DFT results

When tin dioxide [No. 72] (at 6 GPa) is calculated with HSE06+D3 (remark: without LO-TO splitting), the highest phonon wavenumber at q = 0 (without LO–TO splitting) is 712 cm^-1. When SnO2 (rutile, P42/mnm) at ambient pressure is measured, the highest zone-centre phonon is 776 cm⁻¹ (single crystal, B2g, Raman).
We ran PBEsol+D3 on ordered HgGe0.5Si0.5As2 [No. 82] (-2% uniaxial strain parallel to [001]) and found that its volume per atom is 24 Å³/atom.
We ran HSE06@PBE on GaAlN2 [P3m1] (at 6 GPa) and found that its theoretical minimum direct band gap is 4.469 eV.
When SrCaO2 [R-3m] is calculated with DFT-LDA, the m_e* is 0.51 mₑ.
When Mg2La4TlGaN2 [I4/mmm] is calculated with HSE, the volume per atom is 23 Å³/atom.
When ordered Mg0.5Cd0.5S0.5Te0.5 [No. 25] ((001) biaxial strain, ε = -4.5%) is calculated with revPBE0, the theoretical bandgap energy is 2.4 eV.
We ran GGA-PBEsol on Ca3AlO4F [No. 140] and found that its B_0 is 111 GPa.
We ran GGA-PBEsol on ordered Mg0.5Cd0.5CN2 [No. 166] (superlattice with 2/2 periodicity) and found that its average κ_L at room temperature is 5.504 W m⁻¹ K⁻¹, its κ_lat ⊥ c at room temperature is 6.156 W m⁻¹ K⁻¹, its lattice thermal conductivity κ_L along c at room temperature is 4.200 W m⁻¹ K⁻¹ and its average κ_L at room temperature (isotopically pure) is 5.552 W m⁻¹ K⁻¹.
When Zr2Al [I4/mcm] (+1.5% uniaxial strain along [100]) is calculated with GGA-PBEsol, the theoretical bandgap energy is 0.0 eV. In experiments on unstrained Zr2Al (phase not stated), the band gap is 0 eV (metallic, no gap).
We ran GGA-PBEsol on CsNaAg2Te2 [P-3m1] and found that its lowest zone-center optical phonon frequency (negative if imaginary) is 34.36 cm^-1.
We ran RPA@r²SCAN on Sr3AsP [P3m1] (remark: doubtful: it includes the strain energy of another functional's geometry) and found that its E_mix (ref. Sr3P2 and Sr3As2, both P-3m1) is 3.894 meV atom⁻¹.
We ran r²SCAN on chalcopyrite AgAlS2 [I-42d] (at 1 GPa) and found that its lowest zone-center optical phonon frequency (negative if imaginary) is 34.72 cm^-1, its average electronic part of the relative permittivity is 5.290, its n_∞ (orientational average) is 2.300 and its birefringence Δn (n_e − n_o) is -0.079. In the lab, AgAlS2 (chalcopyrite, I-42d) at ambient pressure shows a refractive index of 2.3.